Formula; Space group; Case; Theory; Remark; Electron effective mass m* [m0]; lab value
Pb2ZrTiO6; Pmm2; -; DFT (PBE); doubtful; 1.14; -
trigonal titanium dioxide; P3₂21; -1.2% biaxial strain in the (11-20) plane; r2SCAN meta-GGA; doubtful; 1.32; unstrained TiO2 (anatase, I41/amd): electron mass 1 m_e (approximate)
rhombohedral AlInP₂; R3m; -2.4% uniaxial strain along [11-20]; r²SCAN+rVV10; -; 0.36; -
monoclinic F₂LiMn₂N₂; Cm; -; PBE+U; "not the ground state; doubtful"; 0.95; -
Ba2TiSnO6; Amm2; -2% uniaxial strain along [001]; DFT (PBE); -; 0.39; -
trigonal Mo₃Se₆Te₂W; P3m1; +1% uniaxial strain along [1-100]; rev-vdW-DF2; doubtful; 0.58; -
Cu4In3GaO8; P2/m; -; DFT (PBEsol); -; 0.47; -
ScAlBN3; P3m1; -; DFT (PBE); -; 0.85; -
rhombohedral InN₅Sc₄; R3̄m; -2% biaxial strain in the (0001) plane; DFT (PBE); -; 0.36; -
monoclinic Mo₂SSe₇W₂; Pm; +1.5% biaxial strain in the (001) plane; DFT-LDA; doubtful; 0.62; -
tetragonal BiHf₂KO₆; I4̄2m; -; DFT-LDA; -; 0.47; -
CuPt-ordered GaInP₂; R3m; -1.5% biaxial strain in the (0001) plane; PBE+D3(BJ); -; 0.08; GaInP2 (partially ordered, R3m): electron mass 0.08 m_e (film, from linear shift of interface free-electron to acceptor line in GaAs/GaInP2 heterostructure, magneto-photoluminescence)